DFT results

crystal & symmetry & case & functional & remark & activation energy for Si-vacancy-mediated diffusion at equilibrium under Ti-rich conditions, referenced to the most stable site [eV] & equilibrium activation energy for diffusion by the Si vacancy mechanism, relative to its most stable site (Si-rich limit) [eV] \\
\hline
titanium monosilicide & Pnma & Be dissolved, chemical-potential range limited by precipitation of the pure elements or by vacancies forming spontaneously, without other compounds as competing phases & RPBE on r²SCAN geometries & the same calculation in r2SCAN missed its lab check & 3.71 & 5.19 \\